In the lab, Pd (Fm-3m) shows a = 3.89 Å (fcc). According to r2SCAN, cubic palladium (Fm-3m) has an a-axis length of 3.906 angstrom.